Computed values

Calculations on the intrinsic-type stacking fault on the (111) plane of InAs (F-43m, No. 216) (under 2% compressive biaxial strain in the plane) with PBEsol on r2SCAN geometries (remark: not checked against measurements) yield a fault energy per unit area of 25.5 mJ/m².
Calculations on cyclo[CCCH<sub>2</sub>CH<sub>2</sub>CCHCH<sub>2</sub>CH<sub>2</sub>]_ad + O_ad → cyclo[CCCH<sub>2</sub>CH<sub>2</sub>CCCH<sub>2</sub>CH<sub>2</sub>]_ad + OH_ad on the (211) surface of Ir with RPBE//rev-vdW-DF2 (remark: not checked against measurements) yield a reaction energy E<sub>rxn</sub>, non-interacting separate adsorbates of 0.95 eV.
With transition-state theory on ωB97M-V//PBE0-D3(BJ), we obtain for the gas-phase reaction AlCl2(OtBu) → AlCl2(OH) + Me2C=CH2 (remark: not checked against measurements) a log10 k∞ (s⁻¹) at 200 °C of -12.1, a log10 k∞ (s⁻¹) at 300 °C of -7.5 and a log10 k∞ (s⁻¹) at 400 °C of -4.3.
With PBEsol at r2SCAN's lattice, we obtain for the O<sub>F</sub>–H<sub>i</sub> pair in alpha-CaF<sub>2</sub> (charge 0, C3v symmetry, local vibrational mode: the 2nd highest of 2, a bend or wag of H across its bond to O, 2-fold degenerate) a vibrational frequency in the harmonic approximation of 761 cm-1.